Computed values

Formula	Symmetry	Theory	Remark	Energy of mixing from ReNi4 and WNi4 in the I4/m structure [meV/atom]
ReW<sub>2</sub>Ni<sub>12</sub>	I4/m, No. 87	HISS+SOC	doubtful: it includes the strain energy of another functional's geometry	-1.169